Calculated properties

When a Cl atom (in ClSi; bonded to Si, and to Ta of the surface) of reacted SiCl2 (split into ClSi (on N and Ta) and Cl (on Ta)) on clean cubic TaN(100) in a distorted geometry (adsorbed at an areal density of 0.65/nm²) is calculated with r2SCAN ΔSCF on r2SCAN+rVV10 geometries (remark: not checked against measurements; the thin slab distorts; the surface is metastable, as it has a lower form; includes a rearrangement of the slab; the slab is probably too thin, so it may be 0.4 eV off; other products may be lower), the core-level Cl 2p3/2 binding-energy shift (relative to Cl bonded to Si in gaseous SiCl2, after adding the adsorbate-free surface's work function) is -3.34 eV, the initial-state part of the Cl 2p3/2 shift (relative to Cl bonded to Si in gaseous SiCl2, after adding the adsorbate-free surface's work function) is -0.81 eV and the final-state (screening) part of the Cl 2p3/2 shift (relative to Cl bonded to Si in gaseous SiCl2, after adding the adsorbate-free surface's work function) is -2.53 eV.

When a Cl atom (bonded to W) of intact adsorbed WCl5 on clean Cu(111) (adsorbed at an areal density of 1.14/nm²) is calculated with PBEsol ΔSCF on r2SCAN+rVV10 geometries (remark: not checked against measurements; may be in another magnetic state; a charge-transfer final state, so the main line may lie higher), the core-level Cl 2p3/2 binding-energy shift (relative to Cl bonded to H in gaseous HCl, after adding the adsorbate-free surface's work function) is -4.90 eV.

We ran RPBE ΔSCF on r2SCAN+rVV10 geometries on a Cl atom (bonded to Mo, and to Ti of the surface; one of 3 alike) of intact adsorbed MoOCl4 on bare TiN (100) substrate (adsorbed at an areal density of 0.86/nm²) (remark: not checked against measurements; partly dissociated, with a bond stretched by over 18%; may be in another magnetic state) and found that its core-level Cl 2p3/2 binding-energy shift (relative to Cl bonded to Mo in gaseous MoOCl4, after adding the adsorbate-free surface's work function) is -4.47 eV.

When a Cl atom (bonded to Ta) of intact adsorbed TaCl5 on amorphous Al2O3 surface at a coverage of 7.2 OH per nm² (adsorbed at an areal density of 0.90/nm²) is calculated with r2SCAN ΔSCF on r2SCAN+rVV10 geometries (remark: not checked against measurements; one small patch, and a learned potential made the glass; the surface is metastable, as it has a lower form; a bond of the surface opens), the core-level Cl 2p3/2 binding-energy shift (relative to Cl bonded to Ta in gaseous TaCl5, a mean over 5 such atoms) is -3.24 eV, the initial-state part of the Cl 2p3/2 shift (relative to Cl bonded to Ta in gaseous TaCl5, a mean over 5 such atoms) is -2.53 eV and the final-state (screening) part of the Cl 2p3/2 shift (relative to Cl bonded to Ta in gaseous TaCl5, a mean over 5 such atoms) is -0.71 eV.

We ran HSE06 ΔSCF on r2SCAN+rVV10 geometries on a Cl atom (in Cl4Ta; bonded to Ta; accepting an H bond from O) of the adsorbed product of the step O-H* + TaCl5 → O-TaCl4* + HCl on amorphous HfO2 with 6.7 OH per nm² (coverage 0.84 per nm²) (remark: not checked against measurements; one small patch, and a learned potential made the glass; the product may have lower forms) and found that its core-level Cl 2p3/2 binding-energy shift (relative to Cl bonded to Ta in gaseous TaCl5, a mean over 5 such atoms) is -3.23 eV.

We ran r2SCAN ΔSCF on r2SCAN+rVV10 geometries on a Cl atom (bonded to W, and to Ir of the surface; Cl-W 2.40 Å, Cl-surface Ir 2.40 Å; one of 2 alike) of intact adsorbed WCl5 on clean Ir(111) (adsorbed at an areal density of 0.98/nm²) (remark: not checked against measurements) and found that its core-level Cl 2p3/2 binding-energy shift (relative to Cl bonded to H in gaseous HCl, after adding the adsorbate-free surface's work function) is -3.36 eV, its initial-state part of the Cl 2p3/2 shift (relative to Cl bonded to H in gaseous HCl, after adding the adsorbate-free surface's work function) is 1.03 eV and its final-state (screening) part of the Cl 2p3/2 shift (relative to Cl bonded to H in gaseous HCl, after adding the adsorbate-free surface's work function) is -4.39 eV.

We ran PBEsol ΔSCF on r2SCAN+rVV10 geometries on a Cl atom (in Cl3Si; bonded to Si; one of 3 alike) of the adsorbed product of the step SiCl3* → SiCl2* + Cl* (earlier: Si2Cl6 dissociates at its bond to SiCl3; SiCl3 = trichlorosilyl) on bare β-Si3N4 (0001) surface (adsorbed at an areal density of 0.67/nm²) (remark: not checked against measurements; the surface is metastable, as it has a lower form; the product may have lower forms) and found that its core-level Cl 2p3/2 binding-energy shift (relative to Cl bonded to Si in gaseous Si2Cl6) is -1.83 eV.

When a Cl atom (bonded to Si, and to Ni of the surface) of intact adsorbed SiMe2Cl2 on bare Pnma-NiSi(010) (shortest cell edge along b) (adsorbed at an areal density of 0.89/nm²) is calculated with r2SCAN ΔSCF on r2SCAN+rVV10 geometries (remark: not checked against measurements; the thin slab distorts; the surface is metastable, as it has a lower form; at best metastable, as a reacted form is lower), the core-level Cl 2p3/2 binding-energy shift (relative to Cl bonded to Si in gaseous SiMe2Cl2, after adding the adsorbate-free surface's work function) is -0.69 eV, the initial-state part of the Cl 2p3/2 shift (relative to Cl bonded to Si in gaseous SiMe2Cl2, after adding the adsorbate-free surface's work function) is 1.53 eV and the final-state (screening) part of the Cl 2p3/2 shift (relative to Cl bonded to Si in gaseous SiMe2Cl2, after adding the adsorbate-free surface's work function) is -2.22 eV.

We ran r2SCAN ΔSCF on r2SCAN+rVV10 geometries on a Cl atom (bonded to Ge of the surface) of the adsorbed product of the step AlCl3 → AlCl2* + Cl* on p(2×2) asymmetric-dimer reconstruction of clean Ge(100) (adsorbed at an areal density of 0.78/nm²) (remark: not checked against measurements; the product may have lower forms) and found that its core-level Cl 2p3/2 binding-energy shift (relative to Cl bonded to Al in gaseous AlCl3) is -3.39 eV, its initial-state part of the Cl 2p3/2 shift (relative to Cl bonded to Al in gaseous AlCl3) is -0.89 eV and its final-state (screening) part of the Cl 2p3/2 shift (relative to Cl bonded to Al in gaseous AlCl3) is -2.50 eV.

We ran HSE06 ΔSCF on r2SCAN+rVV10 geometries on a Cl atom (in C6H18Cl2GeSbSi2; bonded to Ge; accepting an H bond from O; one of 2 alike) of the adsorbed product of the step O-GeCl3* + Sb(SiMe3)3 → O-GeCl2(Sb(SiMe3)2)* + SiMe3Cl (earlier: GeCl4 binds at O-H and loses Cl as HCl) on (101) surface of α-cristobalite SiO2 with a single-silanol density of 4.9 nm⁻² (adsorbed at an areal density of 0.61/nm²) (remark: not checked against measurements; the product may have lower forms; less sure, as electrons probably drifted into a level that the hole pulls down) and found that its core-level Cl 2p3/2 binding-energy shift (relative to Cl bonded to Ge in gaseous GeCl4) is -1.39 eV.

When a Cl atom (bonded to 3 Rh of the surface; one of 2 alike) of the adsorbed product of the step WCl4* → WCl3* + Cl* (earlier: WCl5 dissociates at its bond to Cl) on clean Rh(111) (adsorbed at an areal density of 1.01/nm²) is calculated with r2SCAN ΔSCF on r2SCAN+rVV10 geometries (remark: not checked against measurements; the product may have lower forms), the core-level Cl 2p3/2 binding-energy shift (relative to Cl bonded to H in gaseous HCl, after adding the adsorbate-free surface's work function) is -3.72 eV, the initial-state part of the Cl 2p3/2 shift (relative to Cl bonded to H in gaseous HCl, after adding the adsorbate-free surface's work function) is 0.95 eV and the final-state (screening) part of the Cl 2p3/2 shift (relative to Cl bonded to H in gaseous HCl, after adding the adsorbate-free surface's work function) is -4.67 eV.

When a Cl atom (in Cl3Si; bonded to Si; Cl-Si 2.11 Å) of the adsorbed product of the step Si2Cl6 → SiCl3* + SiCl3* (SiCl3 = trichlorosilyl) on bare MgO (100) substrate (adsorbed at an areal density of 0.71/nm²) is calculated with HSE06 ΔSCF on r2SCAN+rVV10 geometries (remark: not checked against measurements; the product may have lower forms), the core-level Cl 2p3/2 binding-energy shift (relative to Cl bonded to Si in gaseous Si2Cl6) is -3.49 eV.

We ran PBEsol ΔSCF on r2SCAN+rVV10 geometries on a Cl atom (bonded to W; one of 2 alike) of intact adsorbed WOCl4 on Ru(0001) slab with an ordered (2×2) overlayer of O adatoms in threefold hcp positions (¼ monolayer) (adsorbed at an areal density of 0.99/nm²) (remark: not checked against measurements; at best metastable, as a reacted form is lower) and found that its core-level Cl 2p3/2 binding-energy shift (relative to Cl bonded to W in gaseous WOCl4, after adding the adsorbate-free surface's work function) is -2.68 eV.

We ran HSE06 ΔSCF on r2SCAN+rVV10 geometries on a Cl atom (bonded to Cu of the surface) of reacted SiCl4 (split into Cl3Si (on Cu and O) and Cl (on Cu)) on bare Cu2O(111) (coverage 0.81 per nm²) (remark: not checked against measurements; another termination may be more stable; the surface is metastable, as it has a lower form; includes a rearrangement of the slab; other products may be lower) and found that its core-level Cl 2p3/2 binding-energy shift (relative to Cl bonded to Si in gaseous SiCl4) is -3.67 eV.

When a Cl atom (bonded to Hf, and to Ga of the surface; one of 4 alike) of intact adsorbed HfCl4 on bare GaN (10-10) substrate (adsorbed at an areal density of 1.01/nm²) is calculated with r2SCAN ΔSCF on r2SCAN+rVV10 geometries (remark: not checked against measurements), the core-level Cl 2p3/2 binding-energy shift (relative to Cl bonded to Hf in gaseous HfCl4) is -1.95 eV, the initial-state part of the Cl 2p3/2 shift (relative to Cl bonded to Hf in gaseous HfCl4) is -0.32 eV and the final-state (screening) part of the Cl 2p3/2 shift (relative to Cl bonded to Hf in gaseous HfCl4) is -1.63 eV.

We ran RPBE ΔSCF on r2SCAN+rVV10 geometries on a Cl atom (in Cl4W; bonded to W, and to Al of the surface; one of 2 alike) of the adsorbed product of the step WCl5 → WCl4* + Cl* on bare Al(111) (coverage 0.91 per nm²) (remark: not checked against measurements; the product may have lower forms) and found that its core-level Cl 2p3/2 binding-energy shift (relative to Cl bonded to H in gaseous HCl, after adding the adsorbate-free surface's work function) is -4.33 eV.